{"formula": "BaSr3N2FBr", "sg": "P2/m", "xc": "r2SCAN", "E_mix (ref. Ba4N2FBr and Sr4N2FBr, both R-3m) [meV per atom]": 11.51}
{"formula": "Ba2Sr2N2FBr", "sg": "P2/m", "xc": "r2SCAN", "remark": "doubtful: the cell and its end members may not have kept one structure", "E_mix (ref. Ba4N2FBr and Sr4N2FBr, both R-3m) [meV per atom]": 30.47}